Calculated properties

| formula | system | theory | result |
|---|---|---|---|
| free pair of neutral iron and tin atoms | for the lowest-energy unrestricted determinant found | scalar-relativistic r2SCAN | net number of unpaired spins (0.35 Å apart) 2; net number of unpaired spins (0.4 Å apart) 2; net number of unpaired spins (0.45 Å apart) 4; net number of unpaired spins (0.5 Å apart) 2; net number of unpaired spins (0.6 Å apart) 0.00; net number of unpaired spins (0.7 Å apart) 2 |
| the asymmetric 8.9° tilt grain boundary about [111], (0 1 -1)/(1 5 -6) in fcc Ir | - | r²SCAN | radius of the largest interstitial hole, to the nearest nucleus 2.16 Å |